Simulation summary

the reaction SiH3Br* → SiH3* + Br* on Si-terminated HfSi(210) (axes b < c < a) | rev-vdW-DF2 (remark: it probably has a faster way to split) | Si-Br distance in the transition state (breaking bond): 3.22 Å | magnitude of the transition state's imaginary frequency (rigid slab): 39 cm-1 | net Bader charge on the adsorbate in the transition state: -0.91 e | zero-point correction to the forward barrier: 0.00 eV